Simulation summary

PBEsol ΔSCF on r²SCAN+rVV10 geometries predicts that a surface O atom (bonded to Si, and to Si of the adsorbate; level with the adsorbate-free surface's top heavy atom) beside the adsorbed product of the step O-H* + SiH2(NEt2)2 → O-SiH2(NEt2)* + HNEt2 on SiO₂(101) (α-cristobalite, single SiOH: 4.9 nm⁻²) (areal coverage of 0.61 per square nanometer) (remark: its lab check passed, but had no case like this; the product may have lower forms) has a BE(O 1s) relative to E_vac of the surface prior to adsorption (single-line experimental calibration) of 537.95 eV and an O 1s chemical shift referenced to the substrate's own O 1s line of 0.00 eV.